Computed values

At the r2SCAN+U level, MnSnGeO5 (space group C2/c, No. 15) shows a Néel temperature of 9.4 K, a mean-field estimate of the ordering temperature of 14 K, an asymptotic Curie temperature of -14 K, a spin-wave bandwidth of 1.4 meV, a maximum spin wave speed c_max of 0.86 km/s and a lowest spin-wave speed c_min of 0.45 km/s.
According to r2SCAN+rVV10, RbHfH2Cl8 (space group P-1) has an E_form of -1.5 eV atom⁻¹.
According to r²SCAN, HfIr2Pd (space group P4/mmm, No. 123) has a mean net atomic charge of Hf from Bader analysis of 1.88 e, a mean net atomic charge of Ir from Bader analysis of -0.75 e and a mean net atomic charge of Pd from Bader analysis of -0.39 e.
According to r²SCAN, Y2TiPd9 (space group P4/mmm, No. 123) has a D(EF) of 0.32 per eV per atom.
According to r2SCAN+rVV10, 1T-ZrS2 (space group P-3m1, No. 164) has an elastic tensor component C11 of 143 GPa, an elastic tensor component C12 of 28.5 GPa, an elastic tensor component C13 of 8.7 GPa, an elastic tensor component C33 of 37.2 GPa, an elastic tensor component C44 of 9.8 GPa and an elastic tensor component C14 of -2.9 GPa.
At the r²SCAN level, MgNi4Cu (space group F-43m, No. 216) shows a D(EF) of 0.65 per eV per atom.
According to r²SCAN, Ce2Ni2Zn (space group Immm, No. 71) has a mean net atomic charge of Ce from Bader analysis of 1.09 e, a mean net atomic charge of Ni from Bader analysis of -0.84 e and a mean net atomic charge of Zn from Bader analysis of -0.51 e.
At the r2SCAN+rVV10 level, YAgTe2 (space group P-421m, No. 113) shows a normalized first moment of the occupied Te 5p projected density of states about the VBM of -2.58 eV.